Calculated properties

Calculations on orthorhombic NiLa2Si in #59 with r2SCAN yield a bulk modulus K of 68 GPa.